Simulation summary

Within HSE06, nitrogen-site antimony (SbN) in wurtzite AlN (charge +1, spin 1/2, about C3v symmetry, nucleus: Sb with 4 Al at 2.39 to 2.55 Å, part of the defect and with the most spin) (remark: the isotropic part lacks core polarization) is found to have a principal ¹²¹Sb hyperfine value (smallest in size) of -307 MHz, a principal ¹²¹Sb hyperfine value (middle in size) of -307 MHz and a principal ¹²¹Sb hyperfine value (largest in size) of 1034 MHz.